Computed values

cubic diamond (C), complex of the vacancy and interstitial H (V_C–H_i), charge 0, spin 3/2, about C3v symmetry, nucleus: C with 3 C at 1.49 Å, with the most spin, mean of 3 alike by PBEsol on HSE06 geometries (remark: a state with opposed spins is lower; not HSE06's ground state) => isotropic ¹³C hyperfine coupling a 49.7 MHz, axial ¹³C hyperfine coupling b (A∥ = a + 2b) 22.1 MHz, net spin on the atom (in its Voronoi cell) 0.584 electrons